{"formula": "BaAl2O4", "sg": "P6322", "case": "temperature: 1200", "xc": "PET-MAD corrected by r2SCAN, by classical dynamics at 300 K", "linear thermal expansivity at 300 K by molecular dynamics using an interatomic potential corrected by density functional theory [ppm/°C]": 9.9}
{"formula": "rhombohedral CaLaV2O6", "sg": "#155", "case": "j: 0.64, bands: pbesol, kelvin: 600", "xc": "PBEsol+DMFT on the frontier bands at 600 K with J = 0.64 eV, paramagnetic", "paramagnetic gap from DMFT on the frontier bands [eV]": 0.0, "m*/m_band (DMFT on the frontier bands)": 2.6, "γ per f.u. (DMFT, frontier bands) [mJ/(mol K²)]": 30.0, "long-time local moment m_z (frontier-band DMFT, PM phase) [Bohr magnetons]": 1, "instantaneous m_loc along one axis (DMFT, frontier bands) [Bohr magnetons]": 1.45}